Computed values

Calculations on gaseous Hf(C7H13N2)2(NEt2)2 (C7H13N2 has SMILES CN=C(C)C=C(C)[N-]C) (derived from a hypothetical crystal (space group P21/c, 4 formula units per primitive cell) with the packing of the Zr analogue) with rev-vdW-DF2 yield a permanent electric dipole moment (μ) of 2.27 D and a mean Hf–N bond distance of 2.201 Å.

With ωB97X-D3(BJ), we obtain for gaseous Ga(NH2)F2 a net dipole moment of 3.28 D.

With ωB97M-V without VV10//ωB97X-D3(BJ), we obtain for gaseous TePh2 (name: diphenyltellurium) a net dipole moment of 1.36 D.

Calculations on gaseous La(OH)(OiPr)2 (name: hydroxodiisopropoxolanthanum) with ωB97M-V without VV10//ωB97X-D3(BJ) yield a net dipole moment of 2.44 D.

Calculations on gaseous Ir(SiH3)2(hfac)(CO) (hfac: hexafluoroacetylacetonate) with ωB97X-D3(BJ) yield a net dipole moment of 0.74 D.

Calculations on gaseous Rh(CH3CH2O)(CO)4 with ωB97X-D3(BJ) yield a net dipole moment of 2.27 D.

Calculations on gaseous Ta(CH3O)2Br3 with ωB97X-D3(BJ) yield a net dipole moment of 0.88 D.

With ωB97X-D3(BJ), we obtain for gaseous WBr4I a net dipole moment of 0.08 D.

With ωB97X-D3(BJ), we obtain for gaseous NbH3CpI a net dipole moment of 3.84 D.

With ωB97X-D3(BJ), we obtain for gaseous Ga(CH3C(O)O)(CH3)2 a net dipole moment of 0.77 D.

With ωB97M-V without VV10//ωB97X-D3(BJ), we obtain for gaseous Ni(vtms)(CO)3 (name: tricarbonyl(vinyltrimethylsilane)nickel) a net dipole moment of 1.69 D.